{"compound": "bare W(110)", "system": "reaction SiH2I2 → SiH2I* + I* at a full inhibitor layer of butanethiol (bound by BuSH → C4H9S* + ½ H2; 6.1 per nm²), less one molecule per cell,, 1.48 nm² cell, gas at 10 Pa", "method": "transition-state theory on optB88-vdW//r2SCAN+rVV10", "remark": "not checked against measurements; a product has no bond to the surface, and might desorb; from a constrained structure, not a true saddle; other bonds change too; the inhibitors move aside, over an unknown barrier; the reference layer relaxed to a lower form; the top may be a constrained point on the way into the layer; with estimated vibrations", "log10 of the net rate per site in s⁻¹ at 250 °C, for this reaction in the absence of competing ones": 1.0, "log10 of the net rate per site in s⁻¹ at 400 °C, for this reaction in the absence of competing ones": 0.5, "log10 of the net rate per site in s⁻¹ at 550 °C, for this reaction in the absence of competing ones": -0.1}
{"compound": "OH-terminated amorphous SiO2 (4.1 OH nm⁻²)", "system": "reaction O-H* + Ru(EtCp)(NC4H4) → O-Ru(EtCp)* + pyrrole (Ru(EtCp)(NC4H4) = (ethylcyclopentadienyl)(pyrrolyl)ruthenium) at a full inhibitor layer of (dimethylamino)trimethylsilane (bound by SiMe3(NMe2) + H* → SiC3H9* + C2H7N; 2.8 per nm²), 1.45 nm² surface unit cell, gas-phase pressure of 10 Pa", "method": "transition-state theory on ωB97M-V//r2SCAN+rVV10", "remark": "not checked against measurements; one patch of a glass that a learned potential made; the slab has a lower form; with estimated vibrations", "log10 of the net rate per site in s⁻¹ at 150 °C, for this reaction in the absence of competing ones": -7.5, "log10 of the net rate per site in s⁻¹ at 250 °C, for this reaction in the absence of competing ones": -5.4, "log10 of the net rate per site in s⁻¹ at 350 °C, for this reaction in the absence of competing ones": -4.0}
{"compound": "amorphous Si3N4 film surface with NH2 and NH site densities of 4.3 and 4.3 nm⁻², respectively", "system": "reaction Ir(MeCp)(chd) → Ir(MeCp)* + chd (Ir(MeCp)(chd) = (1,3-cyclohexadiene)(methylcyclopentadienyl)iridium), 1.16 nm² surface unit cell, gas-phase pressure of 10 Pa", "method": "transition-state theory on rev-vdW-DF2//r2SCAN+rVV10", "remark": "this method missed its lab check on sticking probabilities; a higher saddle may lie on the way; a lower path may exist; its edge-sharing tetrahedra may be unusually reactive; one patch of a glass that a learned potential made; the saddle covers only part of the step; the slab has a lower form; with estimated vibrations", "log10 of the net rate per site in s⁻¹ at 150 °C, for this reaction in the absence of competing ones": -28.3, "log10 of the net rate per site in s⁻¹ at 250 °C, for this reaction in the absence of competing ones": -23.4, "log10 of the net rate per site in s⁻¹ at 350 °C, for this reaction in the absence of competing ones": -20.0, "log10 of the net rate per site in s⁻¹ at 450 °C, for this reaction in the absence of competing ones": -17.5}
{"compound": "clean Cu(111) surface", "system": "reaction [C6H6N]* + Ru(dmpd)2 → dmpd* + [C6H6N]Ru(dmpd) (Ru(dmpd)2 = bis(2,4-dimethylpentadienyl)ruthenium) at a full inhibitor layer of aniline (bound by aniline → C6H6N* + ½ H2; 5.4 per nm²), less one molecule per cell,, 1.48 nm² surface unit cell, gas-phase pressure of 10 Pa", "method": "transition-state theory on r2SCAN+rVV10", "remark": "not checked against measurements; a higher saddle may lie on the way; a surface atom is drawn up, over an unknown barrier; no saddle was found; the products lie above the transition state; with estimated vibrations", "log10 of the net rate per site in s⁻¹ at 150 °C, for this reaction in the absence of competing ones": -43.0, "log10 of the net rate per site in s⁻¹ at 250 °C, for this reaction in the absence of competing ones": -34.4, "log10 of the net rate per site in s⁻¹ at 350 °C, for this reaction in the absence of competing ones": -28.6}